When ruthenium diboride [#59] is calculated with r²SCAN, the N(E) within ~0.4 eV of EF is 0.228 states/eV per atom.